We ran r2SCAN with semicore states on the 24 Ga atoms in non-crystalline InGaZnO4 formed by cooling at 3 kelvin per picosecond (defect-free quenched configuration #2) (remark: such values missed their lab check; a learned potential made the glass) and found that its avg. ⁷¹Ga QCC magnitude (C_Q, all sites) is 19.1 MHz, its average magnitude of C_Q(⁷¹Ga) for the 21 Ga atoms bonded to 4 O is 18.7 MHz and its average magnitude of C_Q(⁷¹Ga) for the 3 Ga atoms bonded to 5 O is 21.8 MHz.